Calculated properties

| Compound | Symmetry | System | Functional | Remark | Result |
|---|---|---|---|---|---|
| TiSnPt2S8 | C2/m | -0.8% uniaxial strain along [001] | DFT (r2SCAN) | - | lattice parameter a 11.85 Å; cell length b 7.139 Å; c 7.113 Å; density 5.366 g/cc; ⟨d_NN⟩ 2.417 Å; smallest first-neighbour distance of platinum 2.390 Å |
| orthorhombic PbSnHgSe₃ | Imm2, no. 44 | - | SevenNet-0 (machine-learned potential) | without LO-TO splitting | ω_max(Γ) 132 cm-1 |
| orthorhombic PbCdSn₂Te₄ | Imma, no. 74 | - | PET-OMat-S (machine-learned potential) | - | G_VRH 17.58 GPa; Young's modulus (Voigt–Reuss–Hill average) 46.01 GPa; ν_VRH 0.308; polycrystalline P-wave velocity 3.053 km/s; transverse elastic wave velocity in the polycrystal 1.607 km/s; Θ_D (elastic) 167.6 K |
| orthorhombic SrV₂O₄ | Cmcm, no. 63 | - | optPBE-vdW | - | net magnetic moment μ 0.55 μB per atom |